Compound & Symmetry & Functional & Remark & E$_f$ [eV per atom] \\
\hline
Ag$_2$SnSSe$_2$ & Cmc2$_1$, #36 & TPSS & doubtful: it includes the strain energy of another functional's geometry & -0.18 \\
LiSrCuF$_6$ & P312, #149 & mBEEF & - & -2.90 \\